Q: What does PBEsol give for the (100) face of potassium cadmium tin sulfide (K₂CdSnS₄) in C2 (slab thickness = 14.2 Å)?
A: The VBM depth below vacuum is 5.75 eV.

Q: What does r2SCAN give for neutral V_Sc (next to 3 As, 1 Sb and 2 Te) in Sc₆Sb₂As₃Te in C2/m (calculated in a cell of 36 atoms)?
A: The average outward displacement of the defect's nearest neighbors is 0.020 angstrom and the largest displacement magnitude among host-lattice atoms is 0.072 angstrom.

Q: What does PBEsol give for Mn2VS4 in C2/m?
A: The lattice parameter a is 11.98 angstrom, the lattice constant b is 3.210 angstrom, the cell length c is 5.845 angstrom, the crystallographic density Dx is 4.813 g/cm^3, the average nearest-neighbour interatomic distance is 2.290 angstrom and the β (conventional cell) is 117.4 degrees.

Task: estimate the B3LYP result for Zn_Cd in Cd₂Sn₂PAs₃ in C2 (substitution level 1/8).
Answer: computed max. energy gap near EF 0.510 eV and computed energy of the lowest unoccupied state relative to the highest occupied state 0.510 eV

Task: estimate the PBEsol result for the Zr-Ti-Pd compound ZrTiPd₂ in P4/mmm.
Answer: volume 16.6 A^3/atom

Task: estimate the r2SCAN+D3(BJ) result for the V-Mo compound V₃Mo in Fm-3m.
Answer: average DOS within approximately ±0.4 eV of the Fermi level 1.330 states/eV per atom

Task: estimate the r2SCAN-L result for a neutral Sr vacancy in SrCoSi in P4/nmm (24-atom cell, from the pure elements) (remark: doubtful: it includes the strain energy of another functional's geometry).
Answer: formation energy 2.32 eV

Q: What does HSE06 give for cobalt molybdenum silicide (Co₂MoSi₃) in R3m?
A: The computed max. energy gap near EF is 0.693 eV and the computed energy of the lowest unoccupied state relative to the highest occupied state is 0.693 eV.

Q: What does PBEsol give for potassium gold cobalt oxide (K₂AuCoO₄) in Amm2 (remark: without LO-TO splitting)?
A: The highest optical phonon frequency at Γ is 629 cm^-1.

Task: estimate the PBEsol result for the (11-20) surface of RuO3 in P6322 (11.8 Å film).
Answer: surface energy per unit area 0.76 J m-2

Task: estimate the LDA result for HfTiSe₂Te₂ in Cm.
Answer: average DOS within approximately ±0.2 eV of the Fermi level 0.295 states/eV per atom

Q: What does SCAN give for neutral V_Na in sodium palladium hydride (Na₂PdH₄) in I4/mmm (calculated in a cell of 28 atoms)?
A: The total spin magnetic moment of the cell is 1 Bohr magnetons and the highest spin moment of any atom is 0.209 Bohr magnetons.

Q: What does r2SCAN+rVV10+SOC give for Pb_In in Au-Cu-In compound AuCu₃In in C2/c (substitution level 1/6)?
A: The average DOS within approximately ±0.4 eV of the Fermi level is 0.274 states/eV per atom.

Task: estimate the PET-OMat-S (machine-learned potential) result for Pt_Fe in scandium iron germanide (ScFeGe) in P4/nmm (substitution level 1/8).
Answer: substitution energy -1.02 eV

Task: estimate the N12-SX result for the (11-20) face of cesium mercury thallium chloride (CsHgTlCl₆) in P312 (slab thickness = 13.7 Å).
Answer: computed energy gap 3.60 eV

Q: What does HSE06 give for Ti_Hf in HfZrAsP in P-3m1 (substitution level 1/8)?
A: The average DOS within approximately ±0.4 eV of the Fermi level is 0.222 states/eV per atom.

Task: estimate the PET-OMat-S (machine-learned potential) result for neutral Seᵢ in Pt₄SSe₅Te₂ in P1 (24-atom supercell, referenced to the pure elements) (remark: doubtful: it includes the strain energy of another functional's geometry).
Answer: formation energy 2.32 eV

Task: estimate the PBEsol result for the (11-20) face of Ba-Mg-Au compound Ba₂MgAu in R3m (slab thickness = 14.2 Å).
Answer: surface energy per unit area 0.48 J m-2

Q: What does r2SCAN+SOC give for PdSbF₆ in Fm-3m?
A: The volume is 18.9 A^3/atom.

Task: estimate the HISS+SOC result for the (100) surface of Al5P2AsSb2 in Imm2 (8.2 Å film) (remark: doubtful: it includes the strain energy of another functional's geometry).
Answer: surface energy per unit area 0.78 J m-2

Task: estimate the HSE12s result for the Li-Ni-Au compound Li₂Ni₁₃Au₅ in I-4 (dopants on mutually distant sites) (remark: doubtful: the run may have ended in a false, metastable or unconverged electronic or spin state).
Answer: average DOS within approximately ±0.4 eV of the Fermi level 0.237 states/eV per atom, spin polarization around the Fermi energy -10.80 %, total spin magnetic moment of the cell 12.81 Bohr magnetons and highest spin moment of any atom 1.062 Bohr magnetons

Q: What does HSE06 give for a neutral Ga vacancy in GaAlNAs in P2221 (32-atom cell)?
A: The average DOS within approximately ±0.4 eV of the Fermi level is 0.135 states/eV per atom.

Task: estimate the MS-PBEl result for the (11-20) surface of Na2CdSTe in P3m1 (6.8 Å film).
Answer: VBM depth below vacuum 4.83 eV

Task: estimate the r2SCAN result for the (001) face of Co-Pt-Ni compound Co₂Pt₄Ni₃ in C2/m (slab thickness = 12.8 Å).
Answer: average nearest-neighbour interatomic distance 2.512 angstrom, extent of the slab's atomic coordinates along the surface normal 10.54 angstrom and shortest interatomic contact 2.408 angstrom